Computed values

formula & symmetry & theory & result \\
\hline
C₆H₄ClNO₃ & #14 & r²SCAN+rVV10 & nitrogen 2p occupation number per atom 3.6; DOS-weighted average of E − E_VBM over occupied N 2p states -6.61 eV; chlorine 3p occupation number per atom 5.0; DOS-weighted average of E − E_VBM over occupied Cl 3p states -3.28 eV \\
Mn-Fe compound MnFe₂ & #63 & DFT (r2SCAN) & manganese 3d occupation number per atom 5.7; centroid of the occupied Mn 3d PDOS (EF = 0) -2.84 eV; iron 3d occupation number per atom 6.7; centroid of the occupied Fe 3d PDOS (EF = 0) -3.02 eV \\
La₂LuRhO₆ (lanthanum lutetium rhodium oxide) & #14 & DFT (r2SCAN) & lutetium 4f occupation number per atom 14; DOS-weighted average of E − E_VBM over occupied Lu 4f states -2.80 eV; rhodium 4d occupation number per atom 7.3; DOS-weighted average of E − E_VBM over occupied Rh 4d states -2.23 eV; oxygen 2p occupation number per atom 4.8; DOS-weighted average of E − E_VBM over occupied O 2p states -3.48 eV \\
FeZnSb₆ (iron zinc antimonide) & #12 & r²SCAN+rVV10 & antimony 5p occupation number per atom 3.4; centroid of the occupied Sb 5p PDOS (EF = 0) -3.17 eV \\
La-Mg-Ga-Al compound La₂MgGa₄Al₃ & #115 & DFT (r2SCAN) & gallium 4p occupation number per atom 2.4; centroid of the occupied Ga 4p PDOS (EF = 0) -3.06 eV; aluminum 3p occupation number per atom 2.1; centroid of the occupied Al 3p PDOS (EF = 0) -3.82 eV \\
AgHg₂GaF₈ (silver mercury gallium fluoride) & #12 & DFT (r2SCAN) & silver 4d occupation number per atom 9.9; DOS-weighted average of E − E_VBM over occupied Ag 4d states -1.07 eV; mercury 5d occupation number per atom 9.9; DOS-weighted average of E − E_VBM over occupied Hg 5d states -5.52 eV; gallium 4s occupation number per atom 0.4; DOS-weighted average of E − E_VBM over occupied Ga 4s states -7.71 eV \\
TiCu2Si2 & I4/mmm & DFT (r2SCAN) & titanium 3d occupation number per atom 3.1; centroid of the occupied Ti 3d PDOS (EF = 0) -2.25 eV; copper 3d occupation number per atom 9.7; centroid of the occupied Cu 3d PDOS (EF = 0) -4.66 eV; silicon 3p occupation number per atom 3.3; centroid of the occupied Si 3p PDOS (EF = 0) -4.74 eV \\
Rb2HgBr3Cl & Immm & r²SCAN+rVV10 & chlorine 3p occupation number per atom 5.7; DOS-weighted average of E − E_VBM over occupied Cl 3p states -2.13 eV \\